Crystal	Case	Theory	Remark	Bader charge on the attacked B atom [e]	AIM charge on the departing oxygen atom [e]	AIM charge on the fluorine atom from the reactant molecule [e]	Bader effective charge of the H atom that undergoes transfer [e]
borophosphosilicate glass with a 3:2:14 molar ratio of boron to phosphorus to silicon (model composition Si28B6P4O75)	reaction B-O + HF → B-F + H-O of one molecule with one B-O bond, at one 1.36 Å bond picked for a low transition state, with the attacked B bonded to 3 O, and the leaving O to 1 B and 1 Si at an angle of 139° to the bond, in the product	r2SCAN+rVV10	the glass is a bond-switching model; the attacked bond doesn't fully break	2.46	-1.47	-0.87	0.67